[r2SCAN meta-GGA] AgGeF3 in No. 143: density = 5.45 g/cm³, energy above competing phases = 39 meV/atom, cohesive energy = 3.79 eV/atom, states at Fermi level = 0.05 per eV per atom
[r2SCAN+U+rVV10] VInI3 in No. 62: bulk modulus = 27 GPa
[r2SCAN meta-GGA] Fe4Mn in No. 69: bulk modulus = 110 GPa
[r2SCAN+rVV10] SnSr2C3 in No. 47: net magnetic moment = 0.00 μB per atom